Within PBE0-D3(BJ)/SMD//B3LYP-D4, the aqueous cleavage of the Ge-Si bond of GeF3-SiH3 (a cluster model of SiGe) by water (3 further explicit waters, in pure water, associative path) (remark: this method missed its lab check) is found to have a ΔG of the reactant complex vs. separated reactants (25 °C) of 19.2 kJ/mol, a Gibbs free energy change for forming the intermediate adduct from the separated reactants at 25 °C of 11.0 kJ/mol, a Gibbs free energy of TS2 (Ge–Si bond cleavage with 2 H transfers) relative to the separated reactants at 25 °C of 180.7 kJ/mol and a ΔG(separated reactants → product complex) at 25 °C of 8.2 kJ/mol. Within HSE06 on r²SCAN geometries, an H atom (of a hydroxyl; nearest O at 0.972 and 2.37 Å; its O has Ga at 1.96 Å (which has 4 O), In at 2.28 Å (5 O), In at 2.35 Å (5 O)) at interstitial H (charge +1; as a hydroxyl; nearest metals Ga at 2.4 Å, In at 2.7 Å, In at 2.7 Å, Ga at 2.9 Å and Ga at 3.1 Å) in amorphous mixed oxide of indium, gallium and zinc in the atomic proportions 4:1:1 (remark: such values missed their lab check, which had only other elements; a learned potential made the glass) is found to have a ²H NMR quadrupolar coupling parameter C_Q of 0.284 MHz and an asymmetry parameter η of the electric field gradient tensor of 0.05.